Calculated properties

With r²SCAN, we obtain for the (100) surface of WCrB [Immm] (7.6 Å film) an average distance from each atom to its closest neighbor of 2.088 Å, a distance between the top and bottom atomic planes of the slab of 6.063 Å and a shortest interatomic distance of 1.740 Å.
Calculations on the Y₄Ga₂O (100) surface [I4/mmm] (9.0 Å film) with r²SCAN yield an average distance from each atom to its closest neighbor of 2.594 Å and a shortest interatomic distance of 2.262 Å.
With PBEsol, we obtain for a (100)-oriented film of Sr₂In₂O₅ (about 14 Å thick (on the ordered crystal's own axes), with Ba for the outermost Sr) an average distance from each atom to its closest neighbor of 2.220 Å, a thickness between the outermost atoms of 12.72 Å and a nearest-neighbour separation between a substitutional atom and the host film of 2.558 Å.
With PBEsol, we obtain for a (101)-oriented film of LaY₂Sc₂ (about 12 Å thick (on the ordered crystal's own axes), with Hf for the outermost Sc) an average distance from each atom to its closest neighbor of 3.154 Å, a thickness between the outermost atoms of 10.67 Å and a nearest-neighbour separation between a substitutional atom and the host film of 2.999 Å.
Calculations on the V₅MnRu₆ (010) surface [Cmmm] (18.9 Å film) with PBEsol (remark: not the ground state) yield an average distance from each atom to its closest neighbor of 2.514 Å, a distance between the top and bottom atomic planes of the slab of 16.98 Å and a shortest interatomic distance of 2.404 Å.
Calculations on the (11-20) surface of AgSn2Sb [R-3m] (8.4 Å film) with r²SCAN yield an average distance from each atom to its closest neighbor of 2.870 Å, a distance between the top and bottom atomic planes of the slab of 6.987 Å and a shortest interatomic distance of 2.827 Å.
With r²SCAN, we obtain for the Pd₂Au₈Ag (100) surface [C2/m] (14.0 Å film) an average distance from each atom to its closest neighbor of 2.791 Å, a distance between the top and bottom atomic planes of the slab of 12.97 Å and a shortest interatomic distance of 2.668 Å.
With PBEsol, we obtain for a (010)-oriented film of PtPd₄Bi (about 8 Å thick (on the ordered crystal's own axes), with Au for the outermost Pd) an average distance from each atom to its closest neighbor of 2.789 Å, a thickness between the outermost atoms of 7.366 Å and a nearest-neighbour separation between a substitutional atom and the host film of 2.810 Å.
Calculations on the RuCo₄Ni₂ (100) surface [I4mm] (5.0 Å film) with PBEsol yield an average distance from each atom to its closest neighbor of 2.342 Å, a distance between the top and bottom atomic planes of the slab of 5.271 Å and a shortest interatomic distance of 2.289 Å.
Calculations on the Sc₂S (101̄0) surface [P6₃/mmc] (11.9 Å film) with r²SCAN yield an average distance from each atom to its closest neighbor of 2.576 Å, a distance between the top and bottom atomic planes of the slab of 10.44 Å and a shortest interatomic distance of 2.490 Å.
Calculations on the NbCoNiAl (110) surface [F4̄3m] (4.2 Å film) with r²SCAN yield an average distance from each atom to its closest neighbor of 2.424 Å, a distance between the top and bottom atomic planes of the slab of 2.102 Å and a shortest interatomic distance of 2.416 Å.
Calculations on the MoIr₂Co (100) surface [I4/mmm] (3.8 Å film) with r²SCAN yield an average distance from each atom to its closest neighbor of 2.562 Å, a distance between the top and bottom atomic planes of the slab of 1.821 Å and a shortest interatomic distance of 2.561 Å.
Calculations on the LaY₂ScO₆ (010) surface [Cm] (3.7 Å film) with HSE06 yield an average distance from each atom to its closest neighbor of 2.096 Å, a distance between the top and bottom atomic planes of the slab of 2.821 Å and a shortest interatomic distance of 1.935 Å.
With r²SCAN, we obtain for the HfTiSi₄ (100) surface [Pmma] (9.0 Å film) an average distance from each atom to its closest neighbor of 2.492 Å, a distance between the top and bottom atomic planes of the slab of 7.621 Å and a shortest interatomic distance of 2.351 Å.
Calculations on the Rh₅NiIn₆ (001) surface [P2/m] (6.8 Å film) with r²SCAN yield an average distance from each atom to its closest neighbor of 2.709 Å, a distance between the top and bottom atomic planes of the slab of 4.849 Å and a shortest interatomic distance of 2.631 Å.
With HSE06, we obtain for the (10-11) surface of α-quartz GeO2 [P3121] (3.4 Å film) an average distance from each atom to its closest neighbor of 1.851 Å, a distance between the top and bottom atomic planes of the slab of 1.244 Å and a shortest interatomic distance of 1.851 Å.